DFT results

When SrRuTeO6 in #149 (-1.5% biaxial strain in the (0001) plane) is calculated with SCAN, the largest spin moment on one atom is 1.494 μB.

We ran PBE0 on Tb2O2S in I4/mmm and found that its largest spin moment on one atom is 5.889 μB. Experimentally, Tb2O2S (P-3m1) has an ordered moment of 8.36 μB (for Tb, 1.5 K).

When NiGaSi2O6 in R3 (R3 order with 23% unlike pairs) is calculated with GGA-PBEsol (remark: doubtful: the cell isn't fully relaxed), the largest spin moment on one atom is 1.484 μB and the energy relative to the R3 order with 100% unlike pairs is -0.977 meV/atom.

When RbFeGaF6 in #149 (+2.4% shear strain between [0001] and [1-100]) is calculated with PBEsol+SOC, the largest spin moment on one atom is 3.648 μB and the largest orbital moment on one atom, in size is 0.023 μB.

When MnB2GeO6 in #148 (spins alternating (0001) planes) is calculated with HSE, the largest spin moment on one atom is 4.516 μB and the energy relative to the ferromagnetic start is -0.57 meV per Mn atom.

When C14H12CoN2O10 in #2 (at 8 GPa) is calculated with rVV10, the largest spin moment on one atom is 0.119 μB.

When paramontroseite vanadium dioxide (-2.4% biaxial strain in the (010) plane, other dimensions held) is calculated with HSE, the largest spin moment on one atom is 0.805 μB.

We ran HSE on iron(II) molybdate in #63 and found that its largest spin moment on one atom is 3.659 μB.

When MnGeI4 in #12 is calculated with r²SCANh, the largest spin moment on one atom is 4.681 μB.

We ran GGA-PBEsol on Co5Te8 in C2/m (remark: doubtful) and found that its largest spin moment on one atom is 0.687 μB.

When ScMnAsO in #129 (spins up-down-up-down) is calculated with r²SCAN, the largest spin moment on one atom is 3.399 μB.

When CoNiZnO4 in #74 (at 2.5 GPa) is calculated with HSE, the largest spin moment on one atom is 0.882 μB.

We ran GGA-PBEsol on KFeF6 in #148 and found that its largest spin moment on one atom is 2.354 μB and its median energy of the optical transitions is 4.863 eV.

We ran r²SCAN on BaSrZrMnO6 in #216 (spins up-up-down) and found that its largest spin moment on one atom is 2.487 μB and its energy relative to the parallel start is -16.16 meV per Mn atom.

When copper aluminate in #227 (+0.5% uniaxial strain along [001]) is calculated with HSE, the largest spin moment on one atom is 0.773 μB.

We ran PBE+U on LiFeCrF6 in #15 and found that its largest spin moment on one atom is 3.800 μB.